Calculated properties

- interstitial O near the Al2O3/As-terminated In0.5Ga0.5As(001) interface, 0.2 Å into the In0.5Ga0.5As from interface 1, the upper As-terminated (001) face of In0.5Ga0.5As against Al2O3, bonded to 1 Al + 1 As at charge +2, bonded to 1 Al + 1 As at charge 0: r2SCAN (remark: one site in one model; one charge is only metastable; includes a wider rearrangement of the stack; the same calculation in HSE06 missed its lab check) thermodynamic charge transition level ε(+2/+1) referenced to the In0.5Ga0.5As valence band maximum -0.27 eV, thermodynamic charge transition level ε(+2/0) referenced to the In0.5Ga0.5As valence band maximum -0.31 eV, thermodynamic charge transition level ε(+1/0) referenced to the In0.5Ga0.5As valence band maximum -0.35 eV